Compound	Symmetry	Case	Method	Remark	Result
YPdIn intermetallic	P6̄2m	-	PBEsol	-	volume 21.1 Å³/atom
magnesium zinc sulfide (MgZn₂S₃)	P3m1	pressurized to 1 GPa	r2SCAN	-	a 3.850 Å; c lattice constant 9.462 Å; volumetric mass density 3.434 g/cm^3; average nearest-neighbor distance ⟨dNN⟩ 2.339 Å; shortest Mg–neighbor distance in the first coordination shell 2.389 Å; maximum first-shell bond length around magnesium 2.436 Å
LiSr₂O₆I	R3̄	-	PBEsol+D3(BJ)	-	lowest optical phonon frequency at Γ (imaginary shown as negative) 35.00 cm⁻¹; mean electronic dielectric constant ε∞ 3.718; zero-frequency electronic refractive index (directional average) 1.928; extraordinary minus ordinary refractive index -0.005
La₃FeRu₂Co₆ intermetallic	C2/m	-	r2SCAN+rVV10	-	total magnetic moment per atom 0.93 μB/atom
iron iridium germanide (FeIr₄Ge₃)	P4/mmm	-	WC	-	theoretical band gap 0.00 eV
Ti₂Ni₃ intermetallic	C2/m	at the lattice parameters of Ti₂Pt₃	SevenNet-l3i5 (machine-learned potential)	without LO-TO splitting	highest phonon wavenumber at q = 0 (without LO–TO splitting) 193 cm⁻¹
rhombohedral elemental bismuth	-	+1.6% equibiaxial strain in (112̄0), other strain components zero	PET-OMat-S (machine-learned potential)	-	lowest optical phonon frequency at Γ (imaginary shown as negative) 79.49 cm⁻¹
Au₂GeSb	R3m	-	rev-vdW-DF2	-	volume 22.0 Å³/atom